{"compound": "Sb3S2", "space_group": "R-3m", "method": "PBEsol", "density of states within about 0.2 eV of the Fermi level [states/eV per atom]": 0.593}
{"compound": "ordered MgS0.2Te0.8", "space_group": "R3m", "method": "MACE-MPA-0 (machine-learned potential)", "lowest optical phonon at the zone centre (negative if imaginary) [cm⁻¹]": 25.68}
{"compound": "TaNb2Cr2Mo", "space_group": "Cmmm", "system": "-2.4% biaxial strain in the (010) plane", "method": "HSE06", "volume [Å³ per atom]": 15}
{"compound": "ordered Hf0.5Ti0.5S2", "space_group": "Imma", "method": "PBEsol", "bulk modulus [GPa]": 49}
{"compound": "Rb2HSeI", "space_group": "P21/m", "method": "HSE06", "calculated band gap [eV]": 4.0}
{"compound": "cubic NiSrO3", "method": "PBEsol+U", "calculated band gap [eV]": 0.0}
{"compound": "Zn2SbBr", "space_group": "I-42d", "method": "PBEsol", "remark": "doubtful", "static permittivity": 16}
{"compound": "SnMgAu2Sr", "space_group": "I-4m2", "method": "PET-MAD-S 1.6 (machine-learned potential)", "energy of formation [eV per atom]": -0.7}
{"compound": "stannite SnCoAg2S4", "system": "biaxially strained by -1.6% in the (100) plane", "method": "PBEsol+DMFT", "largest lasting moment of a d shell in the paramagnet [μB]": 2.834, "largest instantaneous moment of a d shell [μB]": 2.875}
{"compound": "Ga3Y", "space_group": "Pm-3m", "system": "lattice fixed to that of YAl3", "method": "r2SCAN", "density of states within about 0.2 eV of the Fermi level [states/eV per atom]": 0.388, "mean Fermi velocity [10⁵ m/s]": 8.013}
{"compound": "SnHf2SSe5", "space_group": "Cm", "system": "uniaxially strained by +3% along [010], zero transverse strain", "method": "PET-OMat-S+D3(BJ) (machine-learned potential)", "remark": "without LO-TO splitting", "top optical phonon [cm⁻¹]": 284}
{"compound": "CdCuAgSiSe4", "space_group": "I-4", "method": "PBEsol", "calculated smallest direct gap [eV]": 0.244}
{"compound": "YCuZn5", "space_group": "P4/mmm", "method": "PET-OMat-S (machine-learned potential)", "volume [Å³ per atom]": 18}
{"compound": "HgPt2Fe", "space_group": "P4/mmm", "system": "lattice fixed to that of FePt2Zn", "method": "PET-OMat-S (machine-learned potential)", "remark": "without LO-TO splitting", "top optical phonon [cm⁻¹]": 309}
{"compound": "HfAg", "space_group": "Pmma", "method": "PET-OMAD-S (machine-learned potential)", "lowest optical phonon at the zone centre (negative if imaginary) [cm⁻¹]": 52.00}
{"compound": "ordered Cd0.2Hg0.4Zn0.4S", "space_group": "R3m", "method": "r2SCAN+D3(BJ)", "energy of formation [eV per atom]": -0.7}
{"compound": "Cu3WTi4", "space_group": "P4/mmm", "method": "LDA", "remark": "doubtful: the smearing may have much effect on the result", "net moment [μB per atom]": 0.1}
{"compound": "Zn3Pd2Sc3", "space_group": "P-62m", "method": "rev-vdW-DF2", "density of states within about 0.2 eV of the Fermi level [states/eV per atom]": 0.654}
{"compound": "MnCo3Ga4", "space_group": "P4/mmm", "system": "+3% uniaxial strain along [001], other dimensions held", "method": "PBEsol", "net moment [μB per atom]": 0.3}
{"compound": "Sr2CuInO3Te", "space_group": "P4/nmm", "method": "HISS+SOC", "calculated smallest direct gap [eV]": 1.367, "hole mass (harmonic mean over directions) [m_e]": 0.436}
{"compound": "Os2Ca2Ge2C", "space_group": "C2/m", "method": "LDA", "density of states within about 0.2 eV of the Fermi level [states/eV per atom]": 0.350}
{"compound": "IrBaCsH6", "space_group": "F-43m", "method": "r2SCAN+SOC", "hole mass (harmonic mean over directions) [m_e]": 7.367}
{"compound": "AgCdBi", "space_group": "C2/m", "system": "on the lattice of AgZnBi", "method": "HSE06", "calculated band gap [eV]": 0.0}
{"compound": "CoFeEuP2", "space_group": "I-4m2", "method": "LDA+U", "net moment [μB per atom]": 1.4}